Computed values

Within r²SCAN, V5Tl3O14 [#157] is found to have a signed distance to the hull of all other phases (positive above) of 32 meV atom⁻¹.
Within PET-MAD, in a cluster expansion on structures that the potential relaxed and DFT didn't, AlGaNa [#129] (pair: Al Ga) (remark: or higher) is found to have a complete disordering temperature (MLIP-based cluster expansion) of 4000 K.
Zn(OH)2 [P21] was studied in HSE, where its calculated minimum direct band gap equals 4.21 eV.
Within r²SCAN+rVV10, Zn2InGe2As5 [C2221] is found to have a net magnetization of 0.00 μB/atom.
alpha-ZnCl2 was studied in r²SCAN, where its formation energy from the elements equals -1.38 eV/atom. When it is measured, the formation enthalpy is -415.3 kJ/mol (α, 298 K).
Zr3InC [Pm-3m] was studied in r²SCAN, where its hyperbolic bandwidth equals 0.00 eV, its C* (CIE L*C*h) equals 11, its perceptual lightness L* equals 76, its CIE a* equals -1, its CIE b* equals -11 and its lowest plasma energy Ep over electric-field directions equals 3.26 eV.
Within r²SCAN, ZnLi2Ge [#216] is found to have a volumetric mass density of 4.45 g/cm^3 and a cohesive energy (E_coh) of 2.49 eV/atom. When ZnLi2Ge (low-temperature β, Li2ZnSi type, P-3m1) is measured, the density is 3.77 g/cm³ (X-ray density, X-ray diffraction).
ZnAuVO4 [I-4] was studied in r²SCAN, where its volumetric mass density equals 5.88 g/cm^3, its signed distance to the hull of all other phases (positive above) equals 205 meV atom⁻¹ and its cohesive energy (E_coh) equals 4.57 eV/atom.
CoThC2 [#38] was studied in r²SCAN, where its volumetric mass density equals 9.96 g/cm^3, its signed distance to the hull of all other phases (positive above) equals -35 meV atom⁻¹, its cohesive energy (E_coh) equals 6.80 eV/atom and its N(EF) equals 0.48 per eV per atom.
In2IBr [Amm2] was studied in r²SCAN+rVV10 (remark: without LO-TO splitting), where its highest Γ-point phonon frequency equals 97 cm⁻¹.
Within r²SCAN, Be2TiB4 [#71] is found to have a formation energy from the elements of -0.41 eV/atom.
Rh2Ru2Li [#166] was studied in GGA-PBEsol, where its electron-phonon resistivity at 300 K equals 7.9 μΩ cm.